Simulation summary

Q: What does WC give for Ba2TlPCl2 [P-6m2] (+4.5% biaxial strain in the (0001) plane)?
A: The theoretical smallest direct gap is 0.389 eV.